With HSE06 on r²SCAN geometries, we obtain for an In atom (bonded to 6 O; 3.52 Å from the defect) at an O vacancy (charge 0; the missing O was bonded to 1 In, 1 Ga and 2 Zn; nearest metals Ga at 1.7 Å, Zn at 1.8 Å, Zn at 1.9 Å, In at 2.6 Å and Ga at 3.3 Å) in a-In–Ga–Zn–O with cation ratio In:Ga:Zn = 3:1:2 (remark: such values missed their lab check, which had only other elements; a learned potential made the glass) a C_Q(¹¹⁵In) of 292 MHz.

With r²SCAN with semicore states, we obtain for an In atom (bonded to 5 O at 2.06 to 2.51 Å) in a-InGaZnO4 (pristine, quenched model 4) (remark: such values missed their lab check, which had only other elements; a learned potential made the glass) a C_Q(¹¹⁵In) of 326 MHz.

With HSE06 on r²SCAN geometries, we obtain for an In atom (bonded to 6 O; 3.89 Å from the defect) at interstitial H (charge -1; as a hydroxyl; nearest metals In at 2.9 Å, In at 2.9 Å, In at 2.9 Å, In at 3.0 Å and In at 3.0 Å) in a-In2O3 (remark: such values missed their lab check, which had only other elements; a learned potential made the glass; it may ionize in a larger cell; metals trap two of the electrons, and in HSE06 such forms are almost never as stable as charge +1; includes a lasting rearrangement of the glass; the sign means little, as η is near 1) a C_Q(¹¹⁵In) of -290 MHz.

With r2SCAN, we obtain for an In atom (bonded to 4 O; 3.06 Å from the defect) at an O vacancy (charge 0; the missing O was bonded to 3 In; nearest metals In at 1.8 Å, In at 2.3 Å, In at 2.3 Å, In at 3.1 Å and In at 3.6 Å) in amorphous In-Ga-Zn oxide (In:Ga:Zn = 10:1:1) (remark: such values missed their lab check, which had only other elements; a learned potential made the glass; it may ionize in a larger cell) a C_Q(¹¹⁵In) of 185 MHz and an electric-field-gradient (EFG) asymmetry η of 0.39.

With HSE06 on r²SCAN geometries, we obtain for an In atom (bonded to 5 O; 3.87 Å from the defect) at an O vacancy holding two H (charge 0; as two H on metals; the missing O was bonded to 2 In and 1 Zn; nearest metals In at 2.1 Å, In at 2.1 Å, Zn at 2.2 Å, In at 3.2 Å and Zn at 3.2 Å) in a-In–Ga–Zn–O with cation ratio In:Ga:Zn = 5:1:3 (remark: such values missed their lab check, which had only other elements; a learned potential made the glass) a C_Q(¹¹⁵In) of 188 MHz.

Calculations on an In atom (bonded to 5 O and 1 H; to 5 O without the defect; 1.90 Å from the defect) at an O vacancy holding one H (charge +1; as H on metal; the missing O was bonded to 1 In and 2 Ga; nearest metals Ga at 1.9 Å, In at 2.0 Å, Ga at 2.9 Å, In at 3.1 Å and Zn at 3.3 Å) in a-In–Ga–Zn–O with cation ratio In:Ga:Zn = 1:2:1 with LAK on r²SCAN geometries (remark: such values missed their lab check, which had only other elements; a learned potential made the glass; includes a lasting rearrangement of the glass) yield a C_Q(¹¹⁵In) of 294 MHz.

With LAK on r²SCAN geometries, we obtain for an In atom (bonded to 6 O at 2.07 to 2.48 Å) in a-In–Ga–Zn–O with cation ratio In:Ga:Zn = 2:2:1 (pristine, quenched model 7) (remark: such values missed their lab check, which had only other elements; a learned potential made the glass; the sign means little, as η is near 1) a C_Q(¹¹⁵In) of -169 MHz.

With HSE06 on r²SCAN geometries, we obtain for an In atom (bonded to 4 O; to 6 O without the defect; 2.68 Å from the defect) at an O vacancy (charge +2; the missing O was bonded to 2 In and 1 Ga; nearest metals In at 2.2 Å, Ga at 2.7 Å, Zn at 2.7 Å, In at 2.7 Å and Zn at 3.0 Å) in a-In–Ga–Zn–O with cation ratio In:Ga:Zn = 2:1:1 (remark: such values missed their lab check, which had only other elements; a learned potential made the glass) a C_Q(¹¹⁵In) of 281 MHz.

Calculations on an In atom (bonded to 5 O; 2.75 Å from the defect) at interstitial H (charge -1; as a hydroxyl; nearest metals Zn at 2.3 Å, Zn at 2.4 Å, Zn at 2.5 Å, In at 2.8 Å and Zn at 3.0 Å) in amorphous In-Zn-O with In:Zn = 1:2 with HSE06 on r²SCAN geometries (remark: such values missed their lab check, which had only other elements; a learned potential made the glass; metals trap two of the electrons, and in HSE06 such forms are almost never as stable as charge +1) yield a C_Q(¹¹⁵In) of 85 MHz.

With HSE06 on r²SCAN geometries, we obtain for an In atom (bonded to 5 O and 1 H; to 6 O without the defect; 2.29 Å from the defect) at an O vacancy holding one H (charge -1; as H on metal; the missing O was bonded to 3 In and 1 Ga; nearest metals Ga at 2.0 Å, In at 2.3 Å, In at 2.3 Å, In at 2.8 Å and Zn at 3.5 Å) in a-In–Ga–Zn–O with cation ratio In:Ga:Zn = 3:2:1 (remark: such values missed their lab check, which had only other elements; a learned potential made the glass; it may ionize in a larger cell; metals trap two of the electrons, and in HSE06 such forms are almost never as stable as charge +1; includes a lasting rearrangement of the glass) a C_Q(¹¹⁵In) of 200 MHz.

Calculations on an In atom (bonded to 5 O; to 6 O without the defect; 2.67 Å from the defect) at an O vacancy (charge +2; the missing O was bonded to 3 In and 1 Ga; nearest metals In at 2.2 Å, Ga at 2.2 Å, In at 2.4 Å, In at 2.7 Å and Zn at 3.0 Å) in amorphous In-Ga-Zn oxide (In:Ga:Zn = 4:1:1) with LAK on r²SCAN geometries (remark: such values missed their lab check, which had only other elements; a learned potential made the glass; includes a lasting rearrangement of the glass) yield a C_Q(¹¹⁵In) of -214 MHz.

With HSE06 on r²SCAN geometries, we obtain for an In atom (bonded to 4 O and 1 H; to 5 O without the defect; 2.32 Å from the defect) at interstitial H (charge -1; as H on metal; nearest metals In at 2.0 Å, In at 2.0 Å, In at 2.3 Å, Zn at 3.0 Å and Zn at 3.0 Å) in a-In–Ga–Zn–O with cation ratio In:Ga:Zn = 4:2:3 (remark: such values missed their lab check, which had only other elements; a learned potential made the glass; usually not the lowest form at this charge; includes a lasting rearrangement of the glass) a C_Q(¹¹⁵In) of 233 MHz.

Calculations on an In atom (bonded to 5 O; to 6 O without the defect; 3.20 Å from the defect) at an O vacancy holding one H (charge -1; as H on metal; the missing O was bonded to 2 Ga and 1 Zn; nearest metals Zn at 1.7 Å, Ga at 1.8 Å, Ga at 2.6 Å, Zn at 2.9 Å and In at 3.2 Å) in a-In–Ga–Zn–O with cation ratio In:Ga:Zn = 2:1:2 with LAK on r²SCAN geometries (remark: such values missed their lab check, which had only other elements; a learned potential made the glass; it may ionize in a larger cell; metals trap two of the electrons, and in HSE06 such forms are almost never as stable as charge +1; includes a lasting rearrangement of the glass) yield a C_Q(¹¹⁵In) of 202 MHz.

With HSE06 on r²SCAN geometries, we obtain for an In atom (bonded to 6 O; to 5 O without the defect; 3.69 Å from the defect) at interstitial H (charge +1; as a hydroxyl; nearest metals In at 2.6 Å, In at 2.6 Å, Ga at 2.8 Å, In at 2.8 Å and In at 3.2 Å) in amorphous In-Ga-O with In:Ga = 3:1 (remark: such values missed their lab check, which had only other elements; a learned potential made the glass; includes a lasting rearrangement of the glass) a C_Q(¹¹⁵In) of -451 MHz.

Calculations on an In atom (bonded to 6 O at 2.08 to 2.46 Å) in a-In–Ga–Zn–O with cation ratio In:Ga:Zn = 5:1:6 (pristine, quenched model 4) with r2SCAN (remark: such values missed their lab check, which had only other elements; a learned potential made the glass) yield a C_Q(¹¹⁵In) of -164 MHz and an electric-field-gradient (EFG) asymmetry η of 0.53.

With HSE06 on r²SCAN geometries, we obtain for an In atom (bonded to 4 O at 2.01 to 2.13 Å) in a-In–Ga–Zn–O with cation ratio In:Ga:Zn = 3:1:1 (pristine, quenched model 2) (remark: such values missed their lab check, which had only other elements; a learned potential made the glass) a C_Q(¹¹⁵In) of 206 MHz.